Computed values

B trapped at a vacancy of Si in TiSi (titanium monosilicide) [Pnma] (B coordinated by 2 Si and 7 Ti, vacancy formation energy included, B referenced to α-rhombohedral boron and removed Si to elemental Si) was studied in PBEsol on rescaled r2SCAN geometries (remark: not checked against measurements), where its solution energy (without zero-point energy) equals 0.65 eV. Within LAK on r2SCAN geometries, an In atom (neighbours O at 2.16, 2.18, 2.18, 2.18 and 2.22 Å; nearest metal Zn at 3.05 Å; 1.96 Å from the defect) with the most spin in its sphere at an O vacancy (charge +1; the missing O was bonded to 2 In and 1 Zn; nearest metals In at 2.0 Å, In at 2.1 Å, Zn at 2.3 Å, Zn at 2.9 Å and Ga at 3.6 Å) in amorphous In-Ga-Zn oxide (In:Ga:Zn = 2:1:2) (remark: a learned potential made the glass; it may ionize in a larger cell; this form is never the stable one in HSE06) is found to have a net s spin on the atom (in its PAW sphere) of 0.062 electrons, a net p spin on the atom (in its PAW sphere) of 0.046 electrons and a net d spin on the atom (in its PAW sphere) of 0.006 electrons. AlH(acac)/Mo(110) (acac: acetylacetonate) was studied in optB88-vdW//rev-vdW-DF2 (remark: the same calculation in rev-vdW-DF2 missed its lab check; some starts fell apart, so it may be short-lived), where its formation energy (against Al(s), CH4(g), H2O(g) and H2(g)) equals 0.92 eV. Within rev-vdW-DF2, *CF2 → *CF + *F over Ru(0001) (remark: not checked against measurements) is found to have a reaction energy (each species adsorbed separately) of -1.30 eV. Within harmonic transition-state theory on optB88-vdW//rev-vdW-DF2, *CH3C(CH)(CH3)NH2 → *CH3C(C)(CH3)NH2 + *H over Rh(111) (remark: the same calculation in rev-vdW-DF2 missed its lab check on barriers) is found to have a log10 of the forward rate constant in s⁻¹ (200 °C) of 9.9, a log10 of the forward rate constant in s⁻¹ (300 °C) of 10.5, a log10 of the forward rate constant in s⁻¹ (400 °C) of 10.9 and a log10 of the backward rate constant in s⁻¹ (300 °C, per site at unit coverages) of 7.9. The reaction Ru(tmm)(CO)3 → Ru(tmm)(CO)2* + CO (Ru(tmm)(CO)3 = tricarbonyl(trimethylenemethane)ruthenium) at a full inhibitor layer of butanethiol (bound by BuSH + OH* → C4H9S* + H2O; 3.0 per nm²), less one molecule per cell, on hydroxylated monoclinic ZrO2(-111) facet bearing 4.5 bridging OH groups per square nanometer (surface cell area 1.33 nm²) was studied in rev-vdW-DF2//r2SCAN+rVV10 (remark: not checked against measurements; other bonds change too), where its reaction energy (from the separated reactants to the adsorbed products) equals 0.45 eV and its reaction energy (from the separated reactants to the separated products) equals 0.79 eV. Within r2SCAN+rVV10, a surface Cu atom (bonded to H and 9 Cu, and to Si of the adsorbate; 0.1 Å above the adsorbate-free surface's top heavy atom; one of 2 alike) beside intact adsorbed SiH4 on bare Cu(111) (coverage 1.14 per nm²) is found to have a bond length Cu-H of 1.61 Å, a shortest bond length Cu-Cu of 2.51 Å, a longest bond length Cu-Cu of 2.57 Å and a bond length Cu-Si (to the adsorbate) of 2.36 Å. Within r2SCAN+rVV10, pseudomorphic Ir on Co(0001) (3 monolayers) is found to have a work function of 5.60 eV, a shortest distance from the first layer to substrate Co of 2.61 Å, a Bader charge per atom of the first layer of -0.17 e, a magnitude of the top layer's Hirshfeld spin moment per atom of 0.02 μB and a top layer's d-band centre relative to the Fermi level of -2.99 eV.